monoclinic GaAlO3 (space group C2/m)
functional: PBEsol
shortest distance from Al to its first shell of neighbours: 1.766 Å
longest distance from Al to its first shell of neighbours: 1.802 Å

In₃Al₄P₅As₂ (space group Cm)
functional: PBE
shortest distance from Al to its first shell of neighbours: 2.384 Å
longest distance from Al to its first shell of neighbours: 2.480 Å

CuAl2B6 (space group C2/m)
functional: PBEsol
shortest distance from Al to its first shell of neighbours: 2.325 Å
longest distance from Al to its first shell of neighbours: 2.402 Å